DFT results

intermetallic Y4IrCu3 (space group Pmm2) by r2SCAN (remark: metallic, and in good metals electrons carry most of the heat) => Pugh's ratio B/G 3.18, speed of sound (longitudinal) 4.00 km s⁻¹, speed of sound (transverse waves) 1.88 km s⁻¹, Debye-averaged speed of sound 2.12 km s⁻¹, TD 227 K, lower limit of lattice thermal conductivity 0.56 W/m·K
samarium sulfide (Sm10S19) (space group P42/n) by r2SCAN => hole effective mass in the ab plane 1.2 m_0